Calculated properties

When AgTaSeS2 (space group Cmcm) is calculated with LDA (remark: doubtful: it includes the strain energy of another functional's geometry), the energy of mixing from AgTaS3 and AgTaSe3 in the Cmcm structure is 32.93 meV/atom. When AgTaSe2S (space group Cmc21) is calculated with MS-PBEl (remark: doubtful: it includes the strain energy of another functional's geometry), the energy of mixing from AgTaS3 and AgTaSe3 in the Cmcm structure is 8.273 meV/atom.